Simulation summary

At the r2SCAN meta-GGA level, the (11-20) face of GaSrSi [P-6m2, No. 187] (film thickness 10.4 Å) shows a work function of 3.7 eV.
According to rMS-RPBEl, the (10-11) face of Rh4FeSi2 [R-3m, No. 166] (film thickness 10.4 Å) has a work function of 4.3 eV.
At the OFR2 level, the (10-10) face of Zn3AuPt2Y3 [P-62m, No. 189] (film thickness 18.9 Å) shows a work function of 3.3 eV.
At the r2SCAN+D3(BJ)-ATM level, the (001) face of GaPd6Ca2 [C2/m, No. 12] (film thickness 5.9 Å) (remark: doubtful) shows a work function of 4.8 eV.
At the DFT (PBEsol) level, the (100) face of Sn3RuLa [I4mm, No. 107] (film thickness 9.5 Å) shows a work function of 4.2 eV.
At the vdW-DF3-opt1 level, the (100) surface of LaRhPtAl2 [P4/nmm] (8.7 Å film) shows a work function of 4.0 eV.
According to HSE06 hybrid DFT, the (110) face of Al5Ir4Nb [P4/mmm, No. 123] (film thickness 4.2 Å) has a work function of 4.8 eV.
According to DFT-LDA, the (100) surface of Cu5Zn2Al [I4/mmm] (3.7 Å film) (remark: doubtful) has a work function of 4.3 eV.